Simulation summary

compound	symmetry	system	expt.	theory	heat of formation [eV per atom]
La2ZnO2Te2	P-4m2	-	-	HSEsol	-2.5
orthorhombic CoO4RhTl	Pmmn	-	-	r²SCAN	-1.0
orthorhombic FeLiO2	Cmc21	-	FeLiO2 (cubic, Fm-3m): formation enthalpy -769 kJ/mol (298 K)	HSE06	-1.9
tetragonal Mo2Nb2RuTe4	P4/m	-	-	r²SCAN	-0.3
tetragonal Ba4OZn2	P4/mmm	-	-	r²SCAN	-0.8
orthorhombic CuO2Y	Pmmn	-	-	r2SCAN+U	-2.5
Cd2O(SO4)	C2/c	-	-	r²SCAN	-1.4
orthorhombic PRu	Pnma	nonmagnetic calculation	-	r²SCAN	-0.6